Computed values

zinc-blende GaP, He interstitial (He_i), lowest-energy state along the hop path / HSE06 (remark: not checked against measurements) / isotropic principal value of the elastic dipole (positive if it expands the crystal) (charge 0): 2.3 eV
diamond-cubic Ge (Fd-3m), substitutional Se (SeGe), most stable configuration of each charge state / r²SCAN / isotropic principal value of the elastic dipole (positive if it expands the crystal) (charge +1, Fermi level at the valence band top): 5.3 eV
cubic AlAs, Sc substituting for Al (ScAl), most stable configuration of each charge state / DD-r2SCAN (remark: not checked against measurements) / isotropic principal value of the elastic dipole (positive if it expands the crystal) (charge 0): 5.3 eV